Computed values

| Formula | Space group | Functional | Result |
|---|---|---|---|
| antimonyl iodide | P4/nmm | r2SCAN+D4 | holes' least distance to the next band, among the states near their edge 0.00 eV; hole mass in the lightest direction 0.57 mₑ; hole mass in the heaviest direction 6.95 mₑ; holes' distance to the next band at their edge 0.29 eV; mean hole mass within the layers 0.57 mₑ |
| AgNbS2 | R-3m | r2SCAN+rVV10 | density 6.05 g/cm³; energy above competing phases 38 meV/atom; cohesive energy 4.94 eV/atom |
| CuZn3 | Pnma | a learned potential, at 300 K with vibrations, on a structure that the potential relaxed and DFT didn't | volume at 300 K with vibrations by a learned potential 13.82 Å³ per atom |
| OsAsTe | P21/c | r2SCAN | static dielectric constant 23.5 |